DFT results

Crystal & Space group & Functional & Result \\
\hline
Mo2 O11 P2 & Pnma, no. 62 & HSE & calculated min. direct gap 4.31 eV; calculated SOC-corrected band gap 4.22 eV \\
S1 Ti2 Zr1 & Pnma, no. 62 & r²SCAN & Vzz(Zr) 5.67 ×10²¹ V/m²; (Vxx − Vyy)/Vzz at the Zr site 0.54; magnitude of the Zr quadrupole coupling constant 24.1 MHz; frequency of the uppermost Zr NQR line 6.89 MHz; Vzz(Ti) -3.20 ×10²¹ V/m²; (Vxx − Vyy)/Vzz at the Ti site 0.35 \\
Mg15 Zr1 & P-6m2, no. 187 & r²SCAN & λ_dip (reflectance) 550 nm; reflectivity at the bottom of the spectral dip 77 % \\
AcAs & Fm-3m & r2SCAN+rVV10 shifted to the HSE06 gap & optical absorption coefficient for vertical transitions at a wavelength of 589 nm 22 per μm; maximum theoretical PV efficiency for a 0.5-micrometer-thick absorber (direct absorption only) 9.4 % \\
Bi2 Hf1 Rh2 Ti1 & Pm, no. 6 & r²SCAN & Pugh's ratio B/G 2.73; longitudinal wave velocity 4.27 km/s; shear wave velocity 2.12 km/s; mean sound velocity vm 2.38 km/s; θD 257 K; minimum lattice thermal conductivity 0.62 W/(m·K) \\
CsTcP & P4/nmm & r2SCAN+rVV10 & site-resolved magnetic moment (Tc) 0.32 μB \\
La6InGe2S14 & P3 & r²SCAN & S 3p PDOS at EF (states/eV/S atom) 0.097 \\
Sc3N2 & R-3m & r²SCAN & bulk modulus B0 123 GPa \\
Cs2NiCo3F12 & C2/m & r2SCAN+U & calculated energy band gap 0.6 eV \\
H1 Te2 V1 & R3m, no. 160 & r2SCAN+rVV10 shifted to the HSE06 gap & long-wavelength refractive index 3.99; high-frequency dielectric constant 15.9; RI at 589 nm 4.74; long-wavelength refractive-index anisotropy 0.731; birefringence (λ = 589 nm) 0.866; direct absorption onset at α = 1 μm⁻¹ 1.74 eV \\
V9GaGe2 & Pmmm & r²SCAN & calculated energy band gap 0.0 eV \\
Ge1 Mg1 O5 Si1 & C2/c, no. 15 & r²SCAN & mean Bader basin volume V_Bader of Mg 5.1 Å3; mean Bader basin volume V_Bader of Ge 5.8 Å3; mean Bader basin volume V_Bader of Si 2.8 Å3; mean Bader basin volume V_Bader of O 14.2 Å3 \\
Ce1 O5 Rh2 & Pnma, no. 62 & r²SCAN & mean Bader basin volume V_Bader of Ce 15.1 Å3; mean Bader basin volume V_Bader of Rh 11.7 Å3; mean Bader basin volume V_Bader of O 10.5 Å3 \\
In1 Mg12 Sn3 & P4/mmm, no. 123 & r²SCAN & interband ε2 at 0.5 eV 43; interband ε2 at 0.75 eV 18; interband ε2 at 1 eV 23; interband ε2 at 1.25 eV 47; interband ε2 at 1.5 eV 30; interband ε2 at 2 eV 40 \\
Ba2PtH6 & Cmce & r²SCAN & mean Bader charge on barium atoms 1.48 e; mean Bader charge on platinum atoms -0.29 e; mean Bader charge on hydrogen atoms -0.44 e \\
Sc2NiPt3Ga2 & P3m1 & r²SCAN & R(450 nm) 42 %; R(550 nm) 48 %; R(633 nm) 54 %; R(650 nm) 54 % \\